First-principles data

- Ba3HfTi2O9 (P-3m1), Sb substituting for Ti, 1 in 6: DFT (PBEsol) substitution energy 5.96 eV
- intermetallic Pd₅Al₆ (C2/m, no. 12), zinc substituting for aluminum (Zn_Al) (12-fold site), substitution level 1/30: PET-OMat-S (machine-learned potential) substitution energy 0.47 eV